According to r²SCAN, ScGa7 (space group Fm-3m) has a colour parameter L* of 92, a color coordinate a* of 2, a CIELAB b* of 1 and a C* value in CIELAB color space of 2.
According to r²SCAN+U, CoIr2O8Ru (space group No. 65) has a D(EF) of 0.14 per eV per atom.
According to r²SCAN+rVV10, V2PTe2 (space group R-3m) has a NN V–P separation of 2.40 angstrom and a NN V–Te separation of 2.74 angstrom.
At the r²SCAN level, Ag2Cs3F9Y (space group No. 164) shows an electric field gradient (EFG) Vzz at silver nuclei of -0.35 ×10²¹ V/m², an asymmetry parameter η of the Ag EFG tensor of 0.00 and an electric field gradient (EFG) Vzz at yttrium nuclei of -0.03 ×10²¹ V/m².
At the r²SCAN level, Rb2K2HgSb2 (space group R-3m) shows a non-SOC r2SCAN band gap of 1.24 eV.
According to r²SCAN, Ga4La3Rh4 (space group No. 217) has a rigidity modulus of 34.2 GPa, an elastic modulus (E) of 93.1 GPa, a Poisson coefficient of 0.36, a D_calc of 8.07 g cm⁻³, a bulk modulus −V(∂P/∂V) of 113 GPa and a universal anisotropy index A^U of 0.01.
According to r²SCAN+rVV10, Ba2Ag4Bi3Sb (space group P-4m2) has a formation energy per atom of -0.48 eV/atom.
At the r²SCAN level, Ca2NZn (space group No. 63) shows a Ca 3d partial density of states at the Fermi level per eV per Ca atom of 0.22, a Zn 3d partial density of states at the Fermi level per eV per Zn atom of 0.004 and a N 2p partial density of states at the Fermi level per eV per N atom of 0.12.
At the r²SCAN level, LaCuAu11 (space group C2/m) shows a D(EF) of 0.29 per eV per atom.
According to r²SCAN, Sc2Zn3Ga3 (space group Pmmm) has an electric field gradient (EFG) Vzz at scandium nuclei of 0.25 ×10²¹ V/m², an asymmetry parameter η of the Sc EFG tensor of 0.49, a Sc quadrupolar coupling constant CQ (absolute value) of 1.35 MHz and a max. NQR freq. (Sc) of 0.283 MHz.
At the r²SCAN level, perovskite LaO3Y shows an effective electron mass in the a direction of 2.3 m0, an electron effective mass along b of 2.3 m0 and a c-axis electron effective mass of 9.5 m0.
At the r²SCAN+U level, Sr2CrWO6 (space group P21/c) shows an E_hull of 13 meV/atom and a D_calc of 6.94 g cm⁻³.
According to r²SCAN, CuGe2LaPd (space group No. 129) has a D(EF) of 0.36 per eV per atom.
At the r²SCAN level, CuGaHfSe3 (space group Cmcm) shows a calculated electronic band gap of 0.80 eV.
At the r²SCAN level, La3BeVS7 (space group P63) shows a mean net atomic charge of La from Bader analysis of 1.95 e, a mean net atomic charge of Be from Bader analysis of 1.68 e, a mean net atomic charge of V from Bader analysis of 1.49 e and a mean net atomic charge of S from Bader analysis of -1.29 e.
At the r²SCAN level, Ba2Pd2Pt (space group No. 71) shows a Ba 5d partial density of states at the Fermi level per eV per Ba atom of 0.13, a Pd 4d partial density of states at the Fermi level per eV per Pd atom of 0.18 and a Pt 5d partial density of states at the Fermi level per eV per Pt atom of 0.30.
At the r²SCAN level, AuBaFSe (space group No. 67) shows an electric field gradient (EFG) Vzz at fluorine nuclei of -0.191 ×10²¹ V/m² and an asymmetry parameter η of the F EFG tensor of 0.41.
At the r²SCAN level, Co25Ni4 (space group I-43m) shows a compression modulus of 213 GPa.
According to r²SCAN, PdRh5Ti6 (space group No. 71) has a Ti 3d partial density of states at the Fermi level per eV per Ti atom of 1.29, a Rh 4d partial density of states at the Fermi level per eV per Rh atom of 0.43 and a Pd 4d partial density of states at the Fermi level per eV per Pd atom of 0.37.
At the r²SCAN level, Ti5B6 (space group Cmmm) shows an average QTAIM atomic volume of Ti of 9.4 Å³ and an average QTAIM atomic volume of B of 10.5 Å³.
According to GW (G0W0@r²SCAN), VP2O7 (space group P21) has a calculated smallest direct band-gap energy Eg,dir of 2.04 eV, a calculated electronic band gap Eg with SOC included of 2.04 eV, an energy separation between the spin-up and spin-down valence band maxima of 1.99 eV, an absolute energy difference between the majority- and minority-spin CBMs of 0.72 eV, a quasi-particle pole strength at the valence band top of 0.67 and a spectral weight of the quasiparticle peak at the CBM of 0.67.
At the r²SCAN level, CrNi2Pt8 (space group No. 12) shows a ρλ along the worst axis of 13.5 ×10⁻¹⁶ Ω m² and a spin polarization of the current of -30 %.
At the r²SCAN level, Cu3Ge2Sc3Si (space group No. 189) shows a D(EF) of 0.15 per eV per atom.
According to r²SCAN+U, LaNiO6Te (space group No. 5) has a Pugh's ratio B/G of 2.54, a longitudinal sound velocity of 6.03 km/s, a transverse elastic wave velocity vt of 3.07 km/s, an average elastic wave velocity vm of 3.44 km/s, a θ_Debye of 433 K and a lower limit of lattice thermal conductivity of 1.2 W m⁻¹ K⁻¹.